Calculated properties

TiTaW$_2$Si$_2$ (Fmm2); r²SCAN; density ρ: 12.11 g/cm^3; average nearest-neighbor distance ⟨d$_{NN}$⟩: 2.542 Å; length of lattice vector a: 4.979 Å; lattice parameter b: 8.565 Å; cell parameter along the c axis: 8.397 Å; mean bond length between the Ti site and its 15 nearest neighbours: 2.944 Å
TaNb3B2C2 (Cm); r²SCAN; density ρ: 9.611 g/cm^3; average nearest-neighbor distance ⟨d$_{NN}$⟩: 2.106 Å; length of lattice vector a: 6.567 Å; lattice parameter b: 6.205 Å; cell parameter along the c axis: 4.589 Å; lattice angle β of the conventional cell: 111.0 °